Formula; Case; Theory; Remark; Result
a-SiO2 functionalized with OH at 4.1 groups/nm²; "surface O atom (bonded to Si, and to Ga of the adsorbate; level with the adsorbate-free surface's top heavy atom; one of 2 alike) beside the adsorbed product of the step O-H* + O-GaEt2* → (O)2GaEt* + C2H6 (earlier: GaEt3 binds at O-H and loses Et as C2H6), coverage = 0.69/nm2"; PBEsol ΔSCF on r2SCAN+rVV10 geometries; "its lab check passed, but had no case like this; one small patch, and a learned potential made the glass; the surface is metastable, as it has a lower form; the product may have lower forms"; "oxygen 1s ionisation energy referred to the adsorbate-free surface's vacuum level after calibration against a single measured line 537.35 eV; E_B(O 1s) − E_B(substrate O 1s) -0.81 eV"
amorphous Al2O3 sandwiched between TaN(001) electrodes with 4.8 additional O atoms/nm²; "O atom (bonded to 3 Al at 1.76 to 1.80 Å; bonded to the added Al; 2.0 Å into the amorphous Al2O3 from the electrode's outer plane) at Al on Ta's site (0.3 Å outside the electrode's outer plane) in a stack"; PBEsol ΔSCF on r2SCAN geometries; "atoms' shifts narrowly missed their lab check; one small model of the interface; the stack has a lower, rebuilt form; the oxide's binding energies are probably too high"; BE(O 1s) from the Fermi level after calibration against a single measured line 532.44 eV
a-InGaZnO4 functionalized with OH at 6.9 groups/nm²; "surface O atom (bonded to H and In, and to Al of the adsorbate; 0.4 Å above the adsorbate-free surface's top heavy atom) beside the adsorbed product of the step O-AlMeCl* + H2O → O-AlCl(OH)* + CH4 (earlier: AlMe2Cl monomer binds at O-H and loses Me as CH4), coverage = 0.86/nm2"; PBEsol ΔSCF on r2SCAN+rVV10 geometries; "its lab check passed, but had no case like this; one small patch, and a learned potential made the glass; the surface is metastable, as it has a lower form; the product may have lower forms"; "oxygen 1s ionisation energy referred to the adsorbate-free surface's vacuum level after calibration against a single measured line 537.71 eV; E_B(O 1s) − E_B(substrate O 1s) 3.07 eV"
Ir(111), with a quarter layer of O in fcc hollows (2×2); "surface O atom (bonded to Ir, and to Si of the adsorbate; 0.8 Å above the adsorbate-free surface's top heavy atom) beside intact adsorbed SiF2, coverage 0.98 per nm²"; PBEsol ΔSCF on r2SCAN+rVV10 geometries; "its lab check passed, but had no case like this; a bond of the surface opens"; O 1s core-electron binding energy (CEBE) from E_F on a scale anchored to one measured line 529.16 eV
uncovered (111) face of copper; "O atom (in C3H9GeO3; bonded to C and Ge, and to Cu of the surface; one of 2 alike) of reacted Ge(OMe)4 (split into C3H9GeO3 (on Cu) and CH3O (on Cu)), coverage = 1.14/nm2"; r2SCAN ΔSCF on r2SCAN+rVV10 geometries; "its lab check passed, but had no case like this; other products may be lower"; O 1s core-electron binding energy (CEBE) from E_F on a scale anchored to one measured line 531.38 eV
sandwich of m-phase HfO2(010) between molybdenum (110) slabs (oxygen content raised by 5.6 atoms per nm²); "O atom (bonded to 4 Hf at 2.12 to 2.40 Å; 2.2 Å from the defect's centre; 4.0 Å into the monoclinic HfO2(010) from the electrode's outer plane) at an O vacancy (1.9 Å into the monoclinic HfO2(010) from the electrode's outer plane) in a stack"; r2SCAN ΔSCF; "atoms' shifts narrowly missed their lab check; one small model of the interface; the oxide's binding energies are probably too high"; BE(O 1s) from the Fermi level after calibration against a single measured line 531.32 eV
O-covered Mo(110) (0.50 ML, threefold sites, 2×1); "surface O atom (bonded to 3 Mo, and to Si of the adsorbate; 0.3 Å above the adsorbate-free surface's top heavy atom) beside reacted SiMe3(OEt) (split into C3H9Si (on O) and C2H5O (on Mo)), coverage = 0.89/nm2"; RPBE ΔSCF on r2SCAN+rVV10 geometries; "its lab check passed, but had no case like this; other products may be lower"; O 1s core-electron binding energy (CEBE) from E_F on a scale anchored to one measured line 531.44 eV
amorphous Si3N4 surface with 4.3 NH2 and 4.3 NH groups per nm²; "O atom (in C6MoO6; bonded to C; 5.1 Å above the adsorbate-free surface's top heavy atom) of reacted Mo(CO)6 (turned into C6H2MoNO6 (with NH2 from the slab, on Si)), coverage = 0.86/nm2"; r2SCAN ΔSCF on r2SCAN+rVV10 geometries; "its lab check passed, but had no case like this; one small patch, and a learned potential made the glass; the surface is metastable, as it has a lower form; other products may be lower"; oxygen 1s ionisation energy referred to the adsorbate-free surface's vacuum level after calibration against a single measured line 536.79 eV
amine-functionalized monoclinic HfO2(001) bearing 3.8 bridging NH2 and 3.8 bridging OH groups per square nanometer; "O atom (in ClMoO2; bonded to Mo) of the adsorbed product of the step N-H* + MoO2Cl2 → N-MoO2Cl* + HCl, coverage = 0.95/nm2"; HSE06 ΔSCF on r2SCAN+rVV10 geometries; "its lab check passed, but had no case like this; the surface is metastable, as it has a lower form; the product may have lower forms"; "oxygen 1s ionisation energy referred to the adsorbate-free surface's vacuum level after calibration against a single measured line 535.29 eV; E_B(O 1s) − E_B(substrate O 1s) 0.60 eV"
bare α-Al2O3(0001); "surface O atom (bonded to Al, and to Si of the adsorbate; 2.1 Å above the adsorbate-free surface's top heavy atom) beside reacted SiI4 (split into I3Si (on Al and O) and I (on Al)), coverage 0.73 per nm²"; HSE06 ΔSCF on r2SCAN+rVV10 geometries; "its lab check passed, but had no case like this; other products may be lower"; "oxygen 1s ionisation energy referred to the adsorbate-free surface's vacuum level after calibration against a single measured line 536.35 eV; E_B(O 1s) − E_B(substrate O 1s) 1.11 eV"
H-terminated Si(100)-(2×1) (one H per dimer atom); "O atom (in C4H9O; bonded to C, and to Si of the surface) of reacted butanal (turned into C4H9O (with H from the slab, on Si)), coverage = 0.85/nm2"; PBEsol ΔSCF on r2SCAN+rVV10 geometries; other products may be lower; oxygen 1s ionisation energy referred to the adsorbate-free surface's vacuum level after calibration against a single measured line 536.24 eV
gaseous dimethoxydimethylsilane (SiMe2(OMe)2); "O atom (bonded to C and Si; one of 2 alike), isolated molecule"; r2SCAN ΔSCF on r2SCAN+rVV10 geometries; -; "O 1s CEBE (vs. vacuum, calibrated to one measured line) 537.70 eV; O 1s chemical shift referenced to the oxygen atom bonded to 2 H in the free H2O molecule -2.20 eV; initial-state term of ΔE_B(O 1s) relative to O attached to 2 H in H2O gas -0.48 eV; O 1s final-state shift (screening part only) vs. O bonded to 2 H in H2O(g) -1.72 eV"
ZrO2(-111) (monoclinic, clean surface); "surface O atom (bonded to 3 Zr, and to Hf of the adsorbate; 0.2 Å below the adsorbate-free surface's top heavy atom) beside the adsorbed product of the step HfCl4 → HfCl3* + Cl*, coverage = 0.75/nm2"; HSE06 ΔSCF on r2SCAN+rVV10 geometries; "its lab check passed, but had no case like this; the product may have lower forms"; "oxygen 1s ionisation energy referred to the adsorbate-free surface's vacuum level after calibration against a single measured line 535.80 eV; E_B(O 1s) − E_B(substrate O 1s) 0.62 eV"
(0001)-oriented wurtzite-phase ZnO, surface-hydroxylated to 5.6 bridging OH groups/nm²; "surface O atom (bonded to Zn, and to Hf of the adsorbate; 0.6 Å above the adsorbate-free surface's top heavy atom) beside the adsorbed product of the step O-H* + HfCl4 → O-HfCl3* + HCl, coverage = 0.92/nm2"; r2SCAN ΔSCF on r2SCAN+rVV10 geometries; "its lab check passed, but had no case like this; the slab has an unscreened polarization field; the slab's own field lowers the top's lines by roughly 0.2 eV against the substrate's; the product may have lower forms"; "oxygen 1s ionisation energy referred to the adsorbate-free surface's vacuum level after calibration against a single measured line 532.49 eV; E_B(O 1s) − E_B(substrate O 1s) -0.78 eV; ΔBE_initial(O 1s) vs. substrate peak -1.05 eV"
O(2×2)/Ru(0001) surface with hcp-site O at 1/4 ML coverage; "O atom (in OS; bonded to S, and to Ru of the surface) of reacted SOCl2 (split into OS (on Ru) and 2 × Cl (on Ru)), coverage = 0.99/nm2"; RPBE ΔSCF on r2SCAN+rVV10 geometries; other products may be lower; O 1s core-electron binding energy (CEBE) from E_F on a scale anchored to one measured line 529.98 eV
MIM structure with a monoclinic HfO2(010) dielectric and TiN(001) electrodes; "O atom (bonded to 3 Hf at 2.02 to 2.09 Å; 2.5 Å from the defect's centre; 4.3 Å into the monoclinic HfO2(010) from the electrode's outer plane) at interstitial O (2.1 Å into the monoclinic HfO2(010) from the electrode's outer plane) in a stack"; LAK ΔSCF on r2SCAN geometries; "atoms' shifts narrowly missed their lab check; one small model of the interface; the stack has a lower, rebuilt form; includes a wider rearrangement of the stack; atoms move off their sites; the oxide's binding energies are probably too high"; BE(O 1s) from the Fermi level after calibration against a single measured line 530.94 eV
amorphous HfO2 sandwiched between two Ru(0001) electrodes; "O atom (bonded to 2 Hf at 2.04 to 2.25 Å and 2 Ru at 2.17 to 2.21 Å; 1.7 Å into the amorphous HfO2 from the electrode's outer plane) in a stack"; PBEsol ΔSCF on r2SCAN geometries; "atoms' shifts narrowly missed their lab check; one small model of the interface; the stack has a lower, rebuilt form; the oxide's binding energies are probably too high"; BE(O 1s) from the Fermi level after calibration against a single measured line 530.48 eV
gaseous trimethoxy(phenyl)silane (SiPh(OMe)3); "O atom (bonded to C and Si; one of 3 alike), isolated molecular species"; HSE06 ΔSCF on r2SCAN+rVV10 geometries; -; "O 1s CEBE (vs. vacuum, calibrated to one measured line) 537.79 eV; O 1s chemical shift referenced to the oxygen atom bonded to 2 H in the free H2O molecule -2.11 eV"
HfO2/SiO2 on Si(110); mean line of the regular O atoms inside the amorphous SiO2 on the channel's upper face in a stack; HSE06 ΔSCF; one small model of the interface; depth of the O 1s core level below the Si valence band maximum, calibrated using one measured XPS peak 531.88 eV
bare bixbyite In2O3(111); "surface O atom (bonded to 3 In; level with the surface's top heavy atom; one of 3 alike)"; r2SCAN ΔSCF on r2SCAN+rVV10 geometries; -; "O 1s CEBE (vs. vacuum, calibrated to one measured line) 534.11 eV; E_B(O 1s) − E_B(substrate O 1s) -0.83 eV; ΔBE_initial(O 1s) vs. substrate peak -0.90 eV; ΔBE_final(O 1s) vs. substrate peak 0.07 eV"